First-principles data

C3 Ge1 Si1 [Cm], neutral Si-on-Ge antisite (4-fold site), 30 atoms/cell
functional: r2SCAN meta-GGA
density of states within about 0.4 eV of the Fermi level: 0.111 states/eV per atom